DFT results

Crystal  Space group  System  Method  Remark  Result  experiment
V$_{15}$Ru  Pm-3m  substitutional Cr on the vanadium site (Cr$_\text{V}$) (site 4 of 4), 1 in 30  HSE  -  DOS within ~0.4 eV of E$_{F}$ 1.106 states/eV per atom  -
diantimony trisulfide  -  sheet  r²SCAN  -  a-axis lattice constant 3.809 Å; unit-cell edge length b 11.37 Å; vertical distance between the top and bottom atoms 4.771 Å  -
In4GaAl3Sb8  R3m  Cd substituting for In (site 1 of 2), 1 in 8  HSE  doubtful: it includes the strain energy of another functional's geometry  substitution energy 0.71 eV  -
In2Ga3Al2Sb7  Imm2  neutral Ga vacancy (site 3 of 3), 28-atom cell, from the pure elements  PET-OMat-S (machine-learned potential)  -  defect formation energy 2.21 eV  -
YNiGe2  Cmcm  (100) surface, 6.1 Å film  r2SCAN+rVV10  -  workfunction 4.30 eV  -
rubidium orthosilicate  P-1  -  LDA  doubtful: it includes the strain energy of another functional's geometry  formation enthalpy -2.25 eV atom⁻¹  -
Ti2Pd2InBi  I-42d  -  SevenNet-0+D3(BJ) (machine-learned potential)  -  Voigt–Reuss–Hill shear modulus 11.78 GPa; isotropic Young's modulus in the Voigt–Reuss–Hill (VRH) scheme 34.21 GPa; second-order elastic constant C$_{11}$ 148.3 GPa; second-order elastic constant C$_{12}$ 105.2 GPa; second-order elastic constant C$_{13}$ 104.2 GPa; second-order elastic constant C$_{33}$ 152.0 GPa  -
Pt2Cu  Cmcm  (010) surface, 11.5 Å film  GGA-PBEsol  -  γ$_{surf}$ 2.44 J/m^2  -
Fe$_{5}$W$_{3}$B$_{8}$  C2  -  PBEsol+DMFT  -  largest screened d-shell local moment in the paramagnetic phase 1.165 μ_B; highest instantaneous on-site magnetic moment of the d electrons 1.993 μ_B; quasiparticle mass renormalisation 2.700  -
IrCo$_{2}$Al  P4/mmm  -  LDA  doubtful: it includes the strain energy of another functional's geometry  formation enthalpy -0.26 eV atom⁻¹  -
NpNi2Si2  I4/mmm  neutral Ni vacancy, 40-atom cell, from the pure elements  GGA-PBEsol  -  defect formation energy 1.77 eV  -
InSn$_{5}$  Cmmm  -  LDA (VWN)  doubtful  DOS within ~0.2 eV of E$_{F}$ 0.499 states/eV per atom  -
TiMo2VS8  P3m1  -  LDA  -  DOS within ~0.4 eV of E$_{F}$ 0.293 states/eV per atom; spin polarisation near the Fermi level -7.85 %; largest on-site spin moment 0.621 μ_B  -
ordered W$_{0.5}$Mo$_{0.5}$STe  Pmm2  -  HSE  -  calculated largest energy gap near the Fermi level 1.093 eV; calculated gap between the highest occupied and lowest unoccupied levels 1.093 eV  -
In$_{5}$Ga$_{2}$P$_{7}$  R3m  substitutional Ru on the Ga site (RuGa) (site 2 of 2), 1 in 6  r2SCAN+D3(BJ)  -  total spin magnetic moment of the cell 1 μ_B; largest on-site spin moment 0.476 μ_B  -
Fe5Ge3  Im-3m  -  TM  -  DOS within ~0.4 eV of E$_{F}$ 0.609 states/eV per atom; spin polarisation near the Fermi level 52.37 %; largest on-site spin moment 2.578 μ_B  Fe5Ge3 (B8_2, P63/mmc): ordered moment 1.3 μB (for Fe, 0 K, 2a site)
Sc$_{4}$PdGa$_{3}$(110) surface  P4/mmm  11.7 Å film  optB88-vdW  -  workfunction 4.12 eV  -
Sn2SiGe3  I-4m2  -  LDA  -  calculated energy gap 0.00 eV  -
Cs$_{3}$AlGa$_{2}$Bi$_{3}$H$_{3}$  R3  -  SevenNet-l3i5 (machine-learned potential)  -  Voigt–Reuss–Hill shear modulus 6.58 GPa; isotropic Young's modulus in the Voigt–Reuss–Hill (VRH) scheme 16.55 GPa; highest phonon frequency at q = 0 for the cell used in the calculation 1572 cm-1; alloy formation enthalpy from the P3m1 parent compounds CsGaBiH and CsAlBiH -0.498 meV/atom; ν$_{VRH}$ 0.257; isotropic aggregate V$_{P}$ 1.984 km s⁻¹  -
TlCdCrCl6  P312  (11-20) surface, 13.0 Å film  optB88-vdW  -  ionization potential 6.60 eV  -
Ag$_{4}$InBi  F-43m  substitutional Mg on the In site (MgIn), 1 in 4  GGA-PBEsol  -  calculated gap between the highest occupied and lowest unoccupied levels 0.000 eV  -
Ba$_{6}$Pt$_{2}$Au(10-10) surface  P-31m  20.5 Å film  WC  -  calculated energy gap 0.00 eV  -
PdAu$_{4}$In  -  (100) film, about 9 Å thick (on the ordered crystal's own axes), with Cu for the outermost Au  r²SCAN  doubtful  DOS within ~0.2 eV of E$_{F}$ 0.464 states/eV per atom  -
half-Heusler GdNiSb  -  substitutional Zr on the Gd site (ZrGd), 1 in 8  HSE  -  calculated largest energy gap near the Fermi level 0.258 eV; calculated gap between the highest occupied and lowest unoccupied levels 0.000 eV; largest on-site spin moment 6.920 μ_B  -
Ti$_{2}$MoGe$_{2}$Si$_{4}$(001) surface  C222  19.6 Å film  GGA-PBEsol  -  γ$_{surf}$ 2.23 J/m^2  -
IrRh4Cu2  Imm2  -  GGA-PBEsol  -  cell volume per atom 13.1 Å³/atom  -
YbHgSn(11-20) surface  P6$_{3}$mc  7.2 Å film  GGA-PBEsol  -  DOS within ~0.2 eV of E$_{F}$ 2.926 states/eV per atom  -
Zr$_{4}$NiPtGe$_{2}$Si$_{2}$  Cm  -  GGA-PBEsol  -  formation enthalpy -1.00 eV atom⁻¹  -
MoCl$_{3}$Br  Immm  -  optB86b-vdW  doubtful: it includes the strain energy of another functional's geometry  formation enthalpy -1.04 eV atom⁻¹  -
Y$_{3}$Cu$_{4}$Si$_{2}$  C2/m  neutral Y vacancy defect (VY) (site 2 of 2), 27-atom cell  HSE  -  DOS within ~0.4 eV of E$_{F}$ 0.337 states/eV per atom  -
ZnAt$_{2}$  I-42d  neutral antisite At on the Zn sublattice (AtZn), 30-atom cell, Zn-rich  TM  doubtful: it includes the strain energy of another functional's geometry  defect formation energy 3.09 eV  -
Cs$_{2}$MgI$_{4}$  I4/mmm  -  r²SCAN  -  a-axis lattice constant 5.879 Å; length of lattice vector c 18.94 Å  -